DFT results

Compound & Symmetry & Case & Functional & Remark & Result \\
\hline
hexagonal La2O3 & P-3m1 & C substituting for O, spin-polarized, total moment 0 μB at charge state +4 and 1 μB at charge state +3, not the lowest-energy structure but a metastable one at charge state +3 & HISS & it has rearranged away from the named sites; one charge is never the lowest (negative U); such values missed their lab check & PL band width W(0 K) for electron capture by the +4 state 0.46 eV \\
sinoite (Si2N2O) & - & Bi substituting for Si, net spin moment: 0 μB for charge -1, 1 μB for charge -2 & DFT (r2SCAN) & it has rearranged away from the named sites; one charge is never the lowest (negative U); such values missed their lab check & photoluminescence linewidth at 0 K for recombination of a valence-band hole with the defect in charge state -2 0.49 eV \\
m-HfO2 & - & N substituting for O neighboring N substituting for O, first O site 4-coordinate by Hf, mean 2.20 Å, second O site 4-coordinate by Hf, mean 2.20 Å, spin-only moments 1 μB (charge -1) and 0 μB (charge -2), charge -2 in a higher-lying local minimum & DFT (r2SCAN) & one charge is never the lowest (negative U); the pair isn't bound at some charges; such values missed their lab check & PL band width W(0 K) for electron capture by the -1 state 0.51 eV \\
bromellite (BeO) & - & B substituting for Be, net spin moment: 1 μB for charge 0, 0 μB for charge -1 & DD-r2SCAN & one charge is never the lowest (negative U); such values missed their lab check & photoluminescence linewidth at 0 K for recombination of a valence-band hole with the defect in charge state -1 1.18 eV \\
alpha-Al2O3 & R-3c & interstitial Ta, net spin 1 μB at charge +2 and 2 μB at charge +1 & HISS & one charge is never the lowest (negative U); such values missed their lab check & PL band width W(0 K) for electron capture by the +2 state 0.64 eV; photoluminescence linewidth at 0 K for recombination of a valence-band hole with the defect in charge state +1 0.65 eV \\
ZB GaAs & - & W in an interstitial position, net spin moment: 1 μB for charge +1, 0 μB for charge 0 & DFT (r2SCAN) & such values missed their lab check & photoluminescence linewidth at 0 K for recombination of a valence-band hole with the defect in charge state 0 0.11 eV \\
cubic Y2O3 & Ia-3 & vanadium substituting for Y, at the Y site with 6 O neighbors (average distance 2.28 Å), spin moment 1 μB in the +3 charge state and 0 μB in the +2 charge state & HISS & such values missed their lab check & PL band width W(0 K) for electron capture by the +3 state 0.56 eV \\
wurtzite AlN & P6_3mc & vanadium substituting for Al, net spin moment: 0 μB for charge +2, 1 μB for charge +1 & DFT (r2SCAN) & such values missed their lab check & PL band width W(0 K) for electron capture by the +2 state 0.61 eV \\